We ran r2SCAN with HSE06 band edges on Te on Sb's site in TaRuSb (space group F-43m) (in the growth that favours it most) (remark: further charges may be stable) and found that its formation energy with Fermi level at valence band top (charge +1) is -0.46 eV and its formation energy with Fermi level at valence band top (charge 0) is 0.83 eV.
When Ga on Al's site next to Ga on Al's site in theta-Al2O3 (space group C2/m) is calculated with HSE06, the binding energy (positive if they attract) (Fermi level at the valence band's top) is 0.00 eV, the binding energy (positive if they attract) (Fermi level at mid-gap) is 0.00 eV and the binding energy (positive if they attract) (between neutral defects) is 0.00 eV.
When Al on Sn's site in Ca6SnO8 (space group Fm-3m) is calculated with r2SCAN with HSE06 band edges (remark: further charges may be stable), the transition level above valence band (0/-1) is 1.62 eV and the transition level below conduction band (0/-1) is 3.29 eV.
We ran r2SCAN on a (1 1 0) slab of U2O2Cl5 (space group Cmmm) (terminated by Cl over UO) and found that its moment within spheres of topmost atoms (U) is 1.02 μB.